When Ga1 In4 N6 Y1 (C2/m) is calculated with RS-DDH, the theoretical band gap is 0.9 eV.
When 2H-WSe2 (P63/mmc) (-1% strain applied along the [0001] axis) is calculated with HSE06+D3(BJ), the theoretical band gap is 1.4 eV. Experimentally, WSe2 (P63/mmc) has a band gap of 1.2 eV (n-type).
When In2 S2 Se2 Zn1 (P1) (under 6 GPa) is calculated with r²SCAN+SOC, the theoretical band gap is 1.7 eV.
We ran HSE on Cl8 In1 K2 Tl1 (I-4) (under 3 GPa) and found that its theoretical band gap is 4.0 eV.
We ran GGA-PBEsol on BaSr2TiSn2O9 (P3m1) and found that its theoretical band gap is 3.0 eV.
When ordered Mg0.2Hg0.8Se0.4Te0.6 (R3m) (fixed CdHg4Se2Te3 cell) is calculated with GGA-PBEsol, the theoretical band gap is 0.0 eV.
We ran LDA on Ga3N2P (I-4m2) and found that its theoretical band gap is 0.0 eV.
We ran HSE on Mo3 Ta4 (I4/mmm) and found that its theoretical band gap is 0.0 eV.